Simulation summary

Formula & Space group & Functional & Result \\
\hline
NaAu(NO3)4 & P21/c & DFT-r2SCAN & field gradient Vzz (Au) 8.11 ×10²¹ V/m²; field gradient's asymmetry (Au) 0.36 \\
LaPtGe & Imm2 & DFT-r2SCAN & field gradient Vzz (Pt) 48.6 ×10²¹ V/m²; field gradient's asymmetry (Pt) 0.16 \\